First-principles data

When Cs2NiSb2 [I4/mmm] is calculated with DFT (r2SCAN), the calculated density is 4.19 g/cc, the decomposition energy (negative if stable) is 140 meV atom⁻¹ and the E_coh is 2.57 eV per atom.
We ran r²SCAN+U on Ca1 Co4 O5 [#58] and found that its calculated density is 4.62 g/cc.